Formula	Symmetry	Functional	ρ [g/cm³]	Energy relative to the most stable decomposition products [meV atom⁻¹]	Cohesive energy (E<sub>coh</sub>) [eV/atom]
orthorhombic rubidium metatitanate (Rb<sub>2</sub>TiO<sub>3</sub>)	Cmcm, #63	r2SCAN	3.53	25	5.05